Simulation summary

Calculations on the (111) surface plane of Al12Mg16Ti (space group I-43m) with r²SCAN yield a surface energy of 0.83 J/m2. Calculations on the (100) surface plane of LiRu6Ta5 (space group Immm) with r²SCAN yield a surface energy of 2.45 J/m2. Calculations on the (110) surface plane of Hf3Si2 (space group P4/mbm) with GGA-PBEsol yield a surface energy of 2.48 J/m2. Calculations on the (110) surface of D03 Fe3Co (space group Fm-3m) with r²SCAN yield a surface energy of 2.60 J/m2. Calculations on the (12-38) surface plane of AlFe6Ge (space group R-3m) with r²SCAN yield a surface energy of 2.02 J/m2. With r²SCAN, we obtain for the (10-10) surface plane of Al3FeTa2 (space group P6_3/mmc) a surface energy of 2.20 J/m2. Calculations on the (112) surface of Cu2GeTeS2 (space group Imm2) with r²SCAN+rVV10 (remark: may be polar) yield a surface energy of 0.59 J/m2. With r²SCAN, we obtain for the (112) surface plane of nickel(II) chromate (space group Cmcm) a surface energy of 0.64 J/m2. Calculations on the (01-1) surface plane of AlCu2InS2Se2 (space group P1) with r²SCAN+rVV10 yield a surface energy of 0.64 J/m2. With r²SCAN, we obtain for the (100) surface plane of Ba3PdZn2 (space group C2/m) a surface energy of 0.25 J/m2. Calculations on the (010) surface plane of Ba2O4V (space group P2_1/c) with r²SCAN+U+rVV10 yield a surface energy of 0.84 J/m2. Calculations on the (001) surface of Ge4Se3S (space group Pm) with r²SCAN yield a surface energy of 0.10 J/m2. With r²SCAN, we obtain for the (211) surface plane of Ga2Gd3Ni6 (space group Im-3m) a surface energy of 1.60 J/m2. Calculations on the (10-11) surface of SrGe4O9 (space group P321) with r²SCAN (remark: may be polar) yield a surface energy of 1.19 J/m2. Calculations on the (01-11) surface plane of InY2Zn16 (space group R3m) with r²SCAN yield a surface energy of 1.17 J/m2. Calculations on the (301) surface plane of Al2LaMg4 (space group P4_2/mnm) with r²SCAN yield a surface energy of 0.91 J/m2. With r²SCAN, we obtain for the (110) surface plane of Co3Pt (space group Pm-3m) a surface energy of 2.39 J/m2. Calculations on the (10-12) surface plane of α-trigermanium tetranitride with r²SCAN yield a surface energy of 2.17 J/m2. With r²SCAN, we obtain for the (211) surface plane of beta1-AlCu3 (space group Fm-3m) a surface energy of 1.65 J/m2. With r²SCAN+rVV10, we obtain for the (001) surface of Ba5In4Bi5 (space group P4nc) a surface energy of 0.54 J/m2. With r²SCAN+rVV10, we obtain for the (021) surface plane of Au3Zr (space group Pmmn) a surface energy of 1.48 J/m2. Calculations on the (101) surface plane of Ni2O8SrV2 (space group I4_1cd) with r²SCAN+U yield a surface energy of 0.89 J/m2. Calculations on the (01-15) surface plane of Cu3Mg2Rh (space group R-3m) with r²SCAN+rVV10 yield a surface energy of 1.69 J/m2. With r²SCAN+rVV10, we obtain for the (211) surface plane of GeIn32P31 (space group P-43m) a surface energy of 1.02 J/m2.